DFT results

Formula; Space group; Method; Result
LiCaPaF₈; I4̄, tetragonal; HSE; calculated E_gap 6.50 eV
Ti3PdZn4; P4/mmm; r²SCAN; "closest Pd–Zn contact distance 2.61 angstrom; closest Ti–Zn contact distance 2.69 angstrom"